DFT results

Task: estimate the r2SCAN with spin–orbit coupling result for monoclinic C₈H₈K₂O₈Zn (space group C2/c).
Answer: valence spin splitting 0.00 meV, valence spin splitting coefficient α 0.00 eV Å, conduction spin splitting 0.00 meV and conduction spin splitting coefficient α 0.00 eV Å

Q: What does r2SCAN with spin–orbit coupling give for triclinic C₁₄H₆N₂O₄ (space group P1̄)?
A: The valence spin splitting is 0.00 meV, the valence spin splitting coefficient α is 0.00 eV Å, the conduction spin splitting is 0.00 meV and the conduction spin splitting coefficient α is 0.00 eV Å.

Task: estimate the r2SCAN with spin–orbit coupling result for monoclinic InPbClF₂ (space group P2₁/m).
Answer: valence spin splitting 0.00 meV, valence spin splitting coefficient α 0.00 eV Å, conduction spin splitting 0.00 meV and conduction spin splitting coefficient α 0.00 eV Å

Q: What does r2SCAN with spin–orbit coupling give for monoclinic CeLi₃Cl₇ (space group Cm)?
A: The valence spin splitting is 6 meV, the conduction spin splitting is 17 meV and the conduction spin splitting coefficient α is 0.06 eV Å.